{"formula": "HfSnO₃", "sg": "R3̄", "case": "(0001) in-plane biaxial strain of +1.5%", "xc": "r²SCAN+rVV10", "ε_zz (z normal to the (0001) plane) [%]": -1.607}
{"formula": "ZnCoOS", "sg": "P3m1", "case": "(0001) in-plane biaxial strain of -2.4%", "xc": "DFT-PBEsol", "ε_zz (z normal to the (0001) plane) [%]": 1.768}